First-principles data

With r²SCANh, we obtain for Ge1 Mg2 O4 (space group I4/mmm) (16 GPa) a calculated smallest direct gap of 5.683 eV. Experiment gives Ge1 Mg2 O4 (spinel, Fd-3m) an optical gap of 5.1 eV (film, spectroscopic ellipsometry).